{"formula": "OsTeS", "sg": "#31", "xc": "DFT (r2SCAN)", "static dielectric constant": 21}